gas-phase ion-pair formation e⁻ + InBr3(py) → InBr2(py)⁺ + Br⁻ + e⁻, py: pyridine | r²SCAN-D4//ωB97X-D3(BJ) (remark: not checked against measurements) | thermochemical threshold at 0 K: 6.52 eV
IrFCl + F⁺ + 2e⁻ channel in the electron ionization of gas-phase IrF$_{2}$Cl | r²SCAN-D4//ωB97X-D3(BJ) (remark: not checked against measurements) | thermochemical threshold at 0 K: 21.07 eV
gas-phase dissociative electron attachment e⁻ + MoCp2Me2 → MoCpMe2 + Cp⁻ | PBE0-D3(BJ)//ωB97X-D3(BJ) (remark: not checked against measurements; a ground state's spin is unsure) | thermochemical threshold at 0 K: 1.79 eV
gas-phase dissociative electron attachment e⁻ + Mg(NH2)(OiPr) → Mg(OiPr)⁻ + NH2 | PBE0-D3(BJ)//ωB97X-D3(BJ) (remark: not checked against measurements) | thermochemical threshold at 0 K: 2.13 eV
gas-phase dissociative ionization e⁻ + NiCl2(NHMe2) → NiCl2⁺ + HNMe2 + 2 e⁻ | PBE0-D3(BJ)//ωB97X-D3(BJ) (remark: not checked against measurements; a ground state's spin is unsure) | thermochemical threshold at 0 K: 12.68 eV
the gas-phase dissociative electron attachment e⁻ + GeCl2(NMe2) → GeCl2⁻ + NMe2 | r²SCAN-D4//ωB97X-D3(BJ) (remark: not checked against measurements) | thermochemical threshold at 0 K: -0.26 eV
dissociative electron attachment to gas-phase NH$_{2}$I yielding H⁻ and NHI | ωB97M-V//ωB97X-D3(BJ) (remark: not checked against measurements) | thermochemical threshold at 0 K: 3.30 eV
the gas-phase dissociative electron attachment e⁻ + SiCl(OEt) → SiCl⁻ + OEt | B2GP-PLYP-D3(BJ)//ωB97X-D3(BJ) (remark: not checked against measurements; a structure keeps a stray imaginary mode) | thermochemical threshold at 0 K: 3.64 eV
gas-phase EI fragmentation GeCl$_{2}$(C$_{2}$H$_{4}$) + e⁻ → [GeCl(C$_{2}$H$_{4}$)]⁺ + Cl + 2e⁻ | B2GP-PLYP-D3(BJ)//ωB97X-D3(BJ) (remark: not checked against measurements) | thermochemical threshold at 0 K: 10.65 eV
the gas-phase dissociative electron attachment e⁻ + n-C4H10 → nBu⁻ + H, parent molecule: butane | PBE0-D3(BJ)//ωB97X-D3(BJ) (remark: not checked against measurements) | thermochemical threshold at 0 K: 4.30 eV
electron-impact fragmentation of CF$_{2}$ClCF$_{2}$Cl gas into the cation CF$_{2}$ClCF$_{2}$⁺ and the atomic anion Cl⁻, parent molecule: 1,2-dichlorotetrafluoroethane | PBE0-D3(BJ)//ωB97X-D3(BJ) (remark: not checked against measurements) | thermochemical threshold at 0 K: 8.89 eV
gas-phase negative-ion formation process PbBr + e⁻ → Br⁻ + Pb | CCSD(T)//ωB97X-D3(BJ) (remark: not checked against measurements; an atom's spin-orbit lowering may be too small) | thermochemical threshold at 0 K: -0.50 eV
electron-impact fragmentation of SF$_{2}$Br gas into the cation SFBr⁺ and the atomic anion F⁻ | ωB97M-V//ωB97X-D3(BJ) (remark: not checked against measurements) | thermochemical threshold at 0 K: 8.22 eV
the gas-phase ion-pair formation e⁻ + nPrCHO → CH3CH2CHCHO⁺ (rearranged) + H⁻ + e⁻, parent molecule: butanal | PBE0-D3(BJ)//ωB97X-D3(BJ) (remark: not checked against measurements) | thermochemical threshold at 0 K: 9.89 eV
the gas-phase ion-pair formation e⁻ + ZnCl(NMe2) → ZnCl⁻ + NMe2⁺ + e⁻ | ωB97M-V//ωB97X-D3(BJ) (remark: not checked against measurements; unsure, as CCSD(T) disagrees; a ground state's spin is unsure; the ion is taken intact, though it has a lower isomer) | thermochemical threshold at 0 K: 9.48 eV
the gas-phase dissociative electron attachment e⁻ + SnMe3(OAc) → SnMe2(OAc) + CH3⁻ | PBE0-D3(BJ)//ωB97X-D3(BJ) (remark: not checked against measurements) | thermochemical threshold at 0 K: 2.95 eV